compound & space group & case & theory & lattice thermal conductivity [W/(m K)] & isotopically pure lattice thermal conductivity [W/(m K)] & lattice thermal conductivity in 100 nm grains [W/(m K)] & lattice thermal diffusivity [mm²/s] & isochoric heat capacity [MJ/(m³ K)] & heat capacity weighted anharmonic linewidth percent of frequency \\
\hline
TiAl$_4$O$_8$ & C2/m & T/K = 600 & DFT (r2SCAN) & 8.9 & 8.9 & 7.2 & 2.5 & 3.61 & 3.1 \\